DFT results

With r2SCAN+rVV10, we obtain for an unsupported (010) nanosheet comprising 6 cationic layers of antipolar Pbca-HfO2 (clean surfaces, biaxial strain ε = -1.5%, indices of the 10.0 × 5.2 × 5.0 Å bulk cell) (remark: this method missed its lab check) an expansion (+) or contraction (−) of the 1–2 cation layer spacing relative to bulk (numbering starts at the outermost layer, both faces averaged) of -1.8 %, an expansion (+) or contraction (−) of the 2–3 cation layer spacing relative to bulk (numbering starts at the outermost layer, both faces averaged) of 0.6 % and an expansion (+) or contraction (−) of the 3–4 cation layer spacing relative to bulk (numbering starts at the outermost layer, both faces averaged) of -0.2 %.